With WC, we obtain for TiCo<sub>2</sub>Ga (space group #225) ((001) in-plane biaxial strain of +4.5%, no out-of-plane cell relaxation) a calculated band gap E<sub>g</sub> of 0.00 eV.

With LDA (VWN), we obtain for MgY<sub>3</sub>N (space group #221) ((001) biaxial strain, ε = +1.5%) a calculated band gap E<sub>g</sub> of 0.00 eV.

Calculations on SrAl3Si (space group I4mm) with DFT-PBEsol yield a calculated band gap E<sub>g</sub> of 0.00 eV.

Calculations on HgBi<sub>2</sub>F<sub>8</sub> (space group #12) with AM05 yield a calculated band gap E<sub>g</sub> of 3.23 eV.

Calculations on Zr<sub>4</sub>N<sub>3</sub> (space group #65) (lattice parameters set to Ti<sub>4</sub>N<sub>3</sub> values) with hybrid DFT (HSE06) yield a calculated band gap E<sub>g</sub> of 0.00 eV.

With hybrid DFT (HSE06), we obtain for Sr<sub>2</sub>Se<sub>3</sub>S<sub>3</sub> (space group #1) a calculated band gap E<sub>g</sub> of 1.76 eV.

Calculations on Ba2HfZrO6 (space group Fm-3m) (at 10 GPa) with DFT-PBEsol yield a calculated band gap E<sub>g</sub> of 3.48 eV.

Calculations on CdSnS<sub>2</sub> (space group #12) (lattice parameters set to PbSnS<sub>2</sub> values) with hybrid DFT (HSE06) yield a calculated band gap E<sub>g</sub> of 0.78 eV.